Simulation summary

| compound | case | theory | remark | result |
|---|---|---|---|---|
| bare TiN(100) | surface Ti atom (bonded to 5 N, and to Cl of the adsorbate; level with the adsorbate-free surface's top heavy atom; one of 4 alike) beside intact adsorbed MoCl5, coverage 0.86 per nm² | r2SCAN ΔSCF on r2SCAN+rVV10 geometries | its lab check passed, but had no case like this; may be in another magnetic state | initial-state part of the Ti 2p3/2 shift (relative to the substrate's own line) 0.40 eV |
| β-Si3N4(0001) surface with 6.0 NH2 and 6.0 NH groups per nm² | Ti atom (in C4H14N3Ti; bonded to 3 N, and to N of the surface) of the adsorbed product of the step N-Ti(NMe2)3* + NH3 → N-Ti(NH2)(NMe2)2* + HNMe2 (earlier: Ti(NMe2)4 binds at N-H and loses NMe2 as HNMe2), coverage 0.67 per nm² | r2SCAN ΔSCF on r2SCAN+rVV10 geometries | not checked against measurements; the product may have lower forms; less sure for a transition metal in a compound | initial-state part of the Ti 2p3/2 shift (relative to Ti bonded to 4 N in gaseous Ti(NMe2)4) 0.16 eV |